Compound, Symmetry, System, Method, E_vac − E_F [eV]
Pd1 Pt1 Si4 (11-20) surface, R-3m, 4.1 Å slab, DFT-LDA, 4.63
LuPo, Fm-3m, "(110) surface, 10.9 Å film", DFT (PBEsol), 3.44